Calculated properties

cubic BAs [F-43m], Ru on B's site, charge +1, no free-carrier scattering, 1e20 defects/cm³; r²SCAN + T-matrix and Boltzmann transport (remark: this method missed its lab check on dopants that give free carriers); average rate of phonon scattering by defects at 1.5 THz 0.64 ns⁻¹; average rate of phonon scattering by defects at 2 THz 3.1 ns⁻¹; average rate of phonon scattering by defects at 3 THz 210 ns⁻¹; average rate of phonon scattering by defects at 4 THz 64 ns⁻¹; average rate of phonon scattering by defects at 6 THz 58 ns⁻¹; average rate of phonon scattering by defects at 8 THz 31 ns⁻¹
beta-Si$_{3}$N$_{4}$ [P6$_{3}$/m], substitutional In on the Si site, charge -1, no free-carrier scattering, 1e20 defects/cm³; PBEsol (partly with r²SCAN force constants) + T-matrix and Boltzmann transport (remark: the same calculation in r2SCAN missed its lab check on dopants that give free carriers; the defect's scattering is probably a little low; this method makes the pure crystal's conductivity far too high); average rate of phonon scattering by defects at 2 THz 7.6 ns⁻¹; average rate of phonon scattering by defects at 3 THz 230 ns⁻¹; average rate of phonon scattering by defects at 4 THz 440 ns⁻¹; average rate of phonon scattering by defects at 6 THz 160 ns⁻¹; average rate of phonon scattering by defects at 8 THz 170 ns⁻¹; average rate of phonon scattering by defects at 12 THz 130 ns⁻¹
diamond (C), Co at a substitutional site, charge +1, no free-carrier scattering, 1e20 defects/cm³; HSE06 (partly with r²SCAN force constants) + T-matrix and Boltzmann transport (remark: the same calculation in r2SCAN missed its lab check on dopants that give free carriers; from a small supercell, whose images affect the defect strongly); average rate of phonon scattering by defects at 4 THz 1.3 ns⁻¹; average rate of phonon scattering by defects at 6 THz 21 ns⁻¹; average rate of phonon scattering by defects at 8 THz 730 ns⁻¹; average rate of phonon scattering by defects at 12 THz 56 ns⁻¹; average rate of phonon scattering by defects at 16 THz 87 ns⁻¹; average rate of phonon scattering by defects at 24 THz 100 ns⁻¹
InP, substitutional Hf on the In site, charge +1, no free-carrier scattering, 1e20 defects/cm³; PBEsol (partly with r²SCAN force constants) + T-matrix and Boltzmann transport (remark: the same calculation in r2SCAN missed its lab check on dopants that give free carriers; the defect's scattering is probably a little low); average rate of phonon scattering by defects at 0.5 THz 0.092 ns⁻¹; average rate of phonon scattering by defects at 1 THz 2.7 ns⁻¹; average rate of phonon scattering by defects at 1.5 THz 31 ns⁻¹; average rate of phonon scattering by defects at 2 THz 35 ns⁻¹; average rate of phonon scattering by defects at 3 THz 4.4 ns⁻¹